DFT results

Formula & Symmetry & System & Functional & Remark & Result \\
\hline
oxidation of GeH(GeH$_{3}$)(SiH$_{3}$)-GeH$_{3}$ (a cluster analogue of SiGe) at its Ge-Ge linkage by H$_{2}$O$_{2}$ in aqueous media & - & concerted oxidation with 3 additional explicit waters, etchant concentration 1 mol L⁻¹ & ωB97M-V/SMD//B3LYP-D4 & this method missed its lab check; the change with temperature is unreliable; ωB97M-V's barriers for Ge and SiGe are far above those from measured etch rates & lg(k/s⁻¹) per bond from Eyring theory at 80 °C and c(etchant) = 1 mol/L -14.2 \\
O-site N with added H close to the a-Al$_{2}$O$_{3}$/a-InGaZnO$_{4}$ interface & - & d$_{int}$ = 2.7 Å (in a-Al$_{2}$O$_{3}$, from interface #1) & TASK & one site in one model; the glass itself may hold the carrier; the passivant doesn't stay bonded at the defect; includes a wider rearrangement of the stack; an unsure charge correction; its depth differs with its charge; the same calculation in HSE06 missed its lab check & (+5/0) charge transition level above the VBM of amorphous InGaZnO$_{4}$ 0.86 eV \\
SiMe3(NMe2) adsorbed on Ge(100)-(2×1), with one SH and one H on each dimer, and every SH on the same side of the row & - & coverage 0.78 per nm², reacted: SiC5H16N (with H from the surface, unbound) & r²SCAN+rVV10 & not checked against measurements; other products may be lower & energy of reactive adsorption from the gas phase, negative for exothermic adsorption -0.84 eV \\
Si & - & Ga$_{\mathrm{Si}}$-Se$_{\mathrm{Si}}$ associate, μ$_{tot}$(q = +1) = 0 μB, μ$_{tot}$(q = 0) = 1 μB & r2SCAN & depends on the cell's size; such barriers missed their lab check, and real ones can be far lower & Marcus barrier for electron capture in charge state +1 0.11 eV; E$_{b}$,p (classical, CC diagram, q = 0 before capture) 2.00 eV \\
tungsten grain-boundary diffusion along the CSL Σ5 (210)[001] symmetric tilt boundary in face-centred cubic rhodium & - & - & r2SCAN & this method missed its lab check & W_Rh–V_Rh pair migration barrier along [001] 1.41 eV; W_Rh–V_Rh pair migration barrier along [1$\bar{2}$0] 1.66 eV; tungsten interstitial or interstitialcy migration barrier in the [001] direction 1.04 eV; tungsten interstitial or interstitialcy migration barrier in the [1$\bar{2}$0] direction 1.47 eV \\
clean (110) surface of molybdenum & - & surface Mo atom (bonded to H and 10 Mo, and to C of the adsorbate; 0.1 Å above the adsorbate-free surface's top heavy atom) beside intact adsorbed AlHMe2, surface coverage 0.89 nm⁻² & r²SCAN+rVV10 & partly dissociated, with a bond stretched by over 18%; at best metastable, as a reacted form is lower & bond length d(Mo-H) 2.05 angstrom; shortest Mo–Mo bond length 2.67 angstrom; longest Mo-Mo bond distance 3.17 angstrom; Mo–C(ads) bond length 2.54 angstrom \\
Ta$_{5}$N$_{6}$ (tantalum nitride) & P6$_{3}$/mcm & Co$_{\mathrm{i}}$ & PBEsol on r²SCAN geometries & not checked against measurements & heat of solution of Co from bulk cobalt 2.72 eV \\
intermetallic ZrAl$_{3}$ & I4/mmm & D0₂₃, [110] uniaxial tensile stress, other stress components relaxed to zero & r2SCAN & - & volumetric strain at a tensile strain of 1% 0.7 %; volumetric strain at a tensile strain of 2.5% 1.8 %; volumetric strain at a tensile strain of 5% 3.5 %; volumetric strain at a tensile strain of 7.5% 5.1 %; volumetric strain at a tensile strain of 10% 6.7 %; volumetric strain at a tensile strain of 12.5% 8.0 % \\